Calculations on a Pt dopant on a B site in zinc-blende BN with DD-RSH-CAM yield a nearest-neighbour Pt–N distance, charge state +3 of 1.84 Å, a platinum displacement from the lattice site in the +3 charge state of 0.04 Å, a nearest-neighbour Pt–N distance, charge state +2 of 1.86 Å, a platinum displacement from the lattice site in the +2 charge state of 0.07 Å, a nearest-neighbour Pt–N distance, charge state +1 of 1.85 Å and a platinum displacement from the lattice site in the +1 charge state of 0.25 Å.